DFT results

crystal, system, theory, remark, reaction energy for uptake of the ligand [eV]
HfF4(100), "reaction HfH3* + F* + SiH4(g) → HfH4* + SiH3F(g) at a top Hf atom (originally bonded to 6 F), 1.52 nm² cell", RPBE//r2SCAN+rVV10, not checked against measurements, 0.91
(110) MgF2, "reaction Mg(hfac)* + F* + Hhfac(g) → Mg(hfac)2* + HF(g) at a top Mg atom (originally bonded to 5 F), lateral cell area of 1.58 nm²", rev-vdW-DF2//r2SCAN+rVV10, not checked against measurements; a state may be metastable, 0.72
(10-14) NiCl2, "reaction Ni(CH3CN)* + CH3CN(g) → Ni(CH3CN)2* at a top Ni atom (originally bonded to 5 Cl), lateral cell area of 1.44 nm²", HSE06-D3(BJ)//r2SCAN+rVV10, not checked against measurements, 0.06
(11-20) surface of α-AlF3, "reaction AlCl* + F* + SiCl4(g) → AlCl2* + SiFCl3(g) at a top Al atom (originally bonded to 5 F), lateral cell area of 1.39 nm²", HSE06-D3(BJ)//r2SCAN+rVV10, not checked against measurements; a state may be metastable, 0.28
(10-10) LaCl3, "reaction La* + NH3(g) → La(NH3)* at a top La atom (originally bonded to 8 Cl), lateral cell area of 1.96 nm²", rev-vdW-DF2//r2SCAN+rVV10, not checked against measurements, -1.13
"fluorinated wurtzite ZnO(10-10), with 11.9 F per nm²", "reaction Zn(acac)* + F* + Sn(acac)2(g) → Zn(acac)2* + SnF(acac)(g) at a top Zn atom (originally bonded to 4 F and 1 O), 1.34 nm² cell", HSE06-D3(BJ)//r2SCAN+rVV10, "not checked against measurements; crowded by its periodic images; the surface is metastable, as it has a lower form", -0.75
bare amorphous Al2O3, "reaction Al* + CF3COOH(g) → Al(CF3COO)* + H* (on O) at a top Al atom (originally bonded to 3 O), 1.11 nm² cell", rev-vdW-DF2//r2SCAN+rVV10, not checked against measurements; one patch of a glass that a learned potential made, -2.56
F-terminated m-HfO2(-111) (18.3 F nm⁻²), "reaction HfCl* + F* + SiCl4(g) → HfCl2* + SiFCl3(g) at a top Hf atom (originally bonded to already come out onto the surface, 6.3 Å from its site, and has 6 F), after surface restructuring, in a cell of 1.31 nm²", HSE06-D3(BJ)//r2SCAN+rVV10, "not checked against measurements; the surface has many rebuilt forms, and lower ones may exist; the surface is metastable, as it has a lower form", -0.28
(100) HfF4, "reaction Hf* + F* + Hhfac(g) → Hf(hfac)* + HF(g) at a top Hf atom (originally bonded to 6 F), lateral cell area of 1.52 nm²", rev-vdW-DF2//r2SCAN+rVV10, not checked against measurements, -0.48
ScF3(100) slab at its fivefold-coordinated site, "reaction Sc* + F* + Sn(acac)2(g) → Sc(acac)* + SnF(acac)(g) at a top Sc atom (originally bonded to 5 F), lateral cell area of 1.62 nm²", RPBE//r2SCAN+rVV10, not checked against measurements, -0.72
"chlorinated m-HfO2(-111), Cl areal density 9.2 × 10¹⁴ cm⁻²", "reaction Hf(C2H5)* + Cl* + C2H6(g) → Hf(C2H5)2* + HCl(g) at a top Hf atom (originally bonded to 4 O and 3 Cl), lateral cell area of 1.31 nm²", r2SCAN+rVV10, not checked against measurements; includes the strain of a crowded layer; may include a rearrangement of the surface, 2.15
"fluorinated β-Ga2O3(010), with 11.6 F per nm²", "reaction Ga* + F* + HNMe2(g) → Ga(NMe2)* + HF(g) at a top Ga atom (originally bonded to 3 F and 2 O), 1.37 nm² cell", r2SCAN+rVV10, "not checked against measurements; the surface is metastable, as it has a lower form", -0.48
amorphous HfOF2, "reaction HfCl3* + F* + HCl(g) → HfCl4* + HF(g) at a top Hf atom (originally bonded to 6 F), 1.39 nm² cell", HSE06-D3(BJ)//r2SCAN+rVV10, not checked against measurements; a state may be metastable; one site of one small amorphous model, 0.45
bare anatase TiO2(101), "reaction Ti* + H(Me2amd)(g) → Ti(Me2amd)* + H* (on O) (Me2amd = N,N'-dimethylacetamidinate) at a top Ti atom (originally bonded to 5 O), lateral cell area of 1.55 nm²", rev-vdW-DF2//r2SCAN+rVV10, not checked against measurements; a state may be metastable, -0.84
F-terminated bixbyite In2O3(111) (3.4 F nm⁻²), "reaction In* + PMe3(g) → In(PMe3)* at a top In atom (originally bonded to 3 O and 3 F), lateral cell area of 1.78 nm²", rev-vdW-DF2//r2SCAN+rVV10, not checked against measurements; a state may be metastable, -1.18
amorphous AlOF, "reaction Al(py)* + pyridine(g) → Al(py)2* (py = pyridine) at a top Al atom (originally bonded to 4 F and 2 O), after surface restructuring, in a cell of 1.39 nm²", HSE06-D3(BJ)//r2SCAN+rVV10, not checked against measurements; a state may be metastable; crowded by its periodic images; one site of one small amorphous model, 0.63